With rev-vdW-DF2, we obtain for cyclo[C(CH(CH3)2)CH2CH2CH(CH3)CHCH]* → cyclo[C(CH(CH3)2)CH2CH2C(CH3)CHCH]* + H* on Ru(0001) (remark: not checked against measurements) a surface reaction energy ΔE, each adsorbate in its own cell of -0.14 eV.